Calculated properties

## β-Si3N4, B_Si–B_Si complex, charge -1, spin 1/2, about Cs symmetry, nucleus: N with 2 B at 1.71 to 1.73 Å and 1 Si at 1.81 Å, with the most spin
PBEsol on HSE06 geometries results
isotropic ¹⁴N hfcc: 23.9 MHz
¹⁴N anisotropic hyperfine constant b (A∥ = a + 2b): 32.9 MHz
¹⁴N quadrupole coupling constant e²qQ/h: 2.36 MHz
net spin within the atom's Voronoi cell: 0.674 electrons